Computed values

[PBEsol with a finer k-mesh on r2SCAN+rVV10 geometries] (0001)-oriented WZ AlN between two shorted SrVO3(001) electrodes terminated by VO2 planes, film thickness 8 cation planes, cubic perovskite SrVO3 electrodes strained to the film, sharp interfaces, single domain (remark: the same calculation in r2SCAN+rVV10 missed its lab check; an electrode reconstructed; sensitive to spin; includes any change in the interface's bonding): electron barrier change ΔΦn upon polarization switching (away from the electrode minus toward it) = 1.52 eV
[LDA on r2SCAN+rVV10 geometries] a shorted capacitor of polar (Pca21) Hf0.5Zr0.5O2 (001) between W(110) electrodes, 6 cation planes thick, ordered alloy, bcc W strained to fit the film, abrupt single-domain model, polarization counted from cubic fluorite (remark: the same calculation in r2SCAN+rVV10 missed its lab check; the film is so thin that its interfaces distort its middle; includes any change in the interface's bonding): electron barrier change ΔΦn upon polarization switching (away from the electrode minus toward it) = -0.21 eV